At the r2SCAN level, SrPdGa (P-62m) shows a volume of 22.2 Å3/atom.
At the r²SCAN+SOC level, the (100) surface of CaPtCuGa2 (P4/nmm) (6.4 Å film) shows a work function of 3.94 eV.
According to r2SCAN, a neutral C vacancy defect in YRu2Ga2C (P4/mmm, tetragonal) (24-atom supercell) has a mean density of states in a window of roughly ±0.4 eV centred on EF of 0.400 states/eV per atom.
According to PET-OMat-S (machine-learned potential), CsCuBr3 (cesium tribromocuprate(II)) (I4/mmm, tetragonal) (remark: without LO-TO splitting) has an ω_max(Γ) of 294 cm⁻¹.
At the LDA level, the (100) surface of InAl2P2Sb (I-4m2) (8.2 Å film) (remark: doubtful: it includes the strain energy of another functional's geometry) shows a γ_surf of 0.82 J m⁻².
At the r2SCAN level, Hg substituting for In (site 1 of 2) in Ti2In5 (P4/mbm) (1 in 20) shows a unit cell dimension a of 10.04 Å, a lattice constant c of 2.982 Å, an average of the 10 shortest interatomic distances from the doping site of 2.971 Å and a per-atom volume change ΔV/V0 of -0.110 %.
According to HSE06, LaZr2NbO8 (C2, monoclinic) has a computed largest spacing between adjacent energy levels near the Fermi level of 5.026 eV and a computed ε(lowest unoccupied) − ε(highest occupied) of 5.026 eV.
According to r²SCAN+D3(BJ), an ultrathin sheet of Sb3AsS6 (Pmc21, orthorhombic) (N = 2 layers) (remark: doubtful) has an E_vac − E_CBM of 4.64 eV.
At the r²SCAN+SOC level, the (11-20) surface of Sr2IrZn (R3m) (19.5 Å film) shows a work function of 2.84 eV.
At the r2SCAN level, a (110)-oriented film of MgTaPt2 (ca. 12 Å thick) shows a mean density of states in a window of roughly ±0.2 eV centred on EF of 0.575 states/eV per atom.
According to rVV10, a sheet of ScBiTe3 (R3m) (2 layers) has an energy of cleavage of 0.55 J m⁻².
According to MACE-MPA-0 (machine-learned potential), Ti2InAl (P4/mmm) has a ΔHf of -0.29 eV/atom.
According to HSE06, ordered Hf0.5Ti0.5Te2 (Imma, orthorhombic) has a mean density of states in a window of roughly ±0.4 eV centred on EF of 0.183 states/eV per atom.
At the HSE06 level, the (110) surface of SrCaO2 (P4/mmm) (17.4 Å film) shows a mean NN distance of 2.444 Å, a vertical distance between the film's topmost and bottommost nuclei of 15.12 Å and a minimum distance between any two atoms of 2.313 Å.
At the mBEEF level, SrPt3Si2 (P63/mmc, hexagonal) (remark: doubtful) shows a mean density of states in a window of roughly ±0.4 eV centred on EF of 0.396 states/eV per atom.
At the OFR2 level, a neutral Pt vacancy defect (next to 4 Pd and 8 Pt) in Pt6PdSn (P4/mmm, tetragonal) (32-atom supercell, elemental reference states) (remark: doubtful: it includes the strain energy of another functional's geometry) shows an E_form of 1.61 eV.
At the r²SCAN+D3(BJ)-ATM level, Mg4Pt5Cu (P4/mmm, tetragonal) (remark: doubtful) shows a mean density of states in a window of roughly ±0.4 eV centred on EF of 0.254 states/eV per atom.
At the PBEsol level, ThFe2Si2 (100) (I4/mmm, tetragonal) (8.0 Å thick) shows a mean density of states in a window of roughly ±0.2 eV centred on EF of 1.038 states/eV per atom.
According to rVV10, substitutional Zn on the Al site (next to 4 P) in ordered In0.25Al0.75P0.75Sb0.25 (R3m, rhombohedral) (1/12 substitution) (remark: doubtful: the moment doesn't fit the electron count, so bands are partly filled on this k-mesh) has a net spin magnetization integrated over the cell of 0.554 μ_B and a highest spin moment of any atom of 0.061 μ_B.
At the r2SCAN level, substitutional As on the Se site (site 3 of 10) in a sheet of Hf2Sn2PtSe10 (dopant: As, 5%) shows a highest spin moment of any atom of 0.214 μ_B.
According to HSE06, Ti3Se4 (010) (C2/m, monoclinic) (6.9 Å thick) has a work function of 4.87 eV.
According to r2SCAN, a (101)-oriented film of Ir3Si (thickness of about 11 Å, with substitution of the outermost Ir by Pt) (remark: doubtful: the average over energy may be far from the value at the Fermi level itself, and can even change the other way) has a mean density of states in a window of roughly ±0.2 eV centred on EF of 0.756 states/eV per atom.
According to PBEsol, Y3ScAl4 (P4/mmm, tetragonal) has a mean density of states in a window of roughly ±0.4 eV centred on EF of 0.478 states/eV per atom.
At the HSEsol level, the (11-20) surface of TiCuAl (P-6m2) (4.2 Å film) shows a mean density of states in a window of roughly ±0.2 eV centred on EF of 0.717 states/eV per atom.
At the r2SCAN level, PdAu2Sn4 (010) (C2/m, monoclinic) (10.4 Å thick) shows a mean NN distance of 2.698 Å, a vertical distance between the film's topmost and bottommost nuclei of 8.480 Å and a minimum distance between any two atoms of 2.657 Å.
At the HISS level, Co3PdNi6 (010) (P21/m, monoclinic) (5.2 Å thick) shows a computed electronic band gap of 0.00 eV.
According to HSE06, substitutional Cr on the Mn site in TiW2Mn (F-43m, cubic) (1/8 substitution) has a mean density of states in a window of roughly ±0.4 eV centred on EF of 0.637 states/eV per atom.
At the PBEsol level, ScSeS (110) (C2/m, monoclinic) (14.5 Å thick) shows a computed lowest direct band-gap energy E_dir of 0.388 eV.
At the r²SCAN+D3(BJ) level, ordered Hf0.5Zr0.5N (Pmmn, orthorhombic) shows a mean density of states in a window of roughly ±0.4 eV centred on EF of 0.240 states/eV per atom.
According to r2SCAN, RuCo4Ni3 (110) (Pmm2, orthorhombic) (4.1 Å thick) (remark: doubtful) has a work function of 4.97 eV.
According to AK13, substitutional Pt on the W site in tetragonal tungstic oxide (P4/ncc, tetragonal) (1/8 substitution) has a net spin magnetization integrated over the cell of 2 μ_B and a highest spin moment of any atom of 0.706 μ_B.
At the PBEsol level, substitutional Al on the Co site in B2 CoGa (Pm-3m, cubic) (1/16 substitution) shows a substitution energy E_sub of 1.45 eV.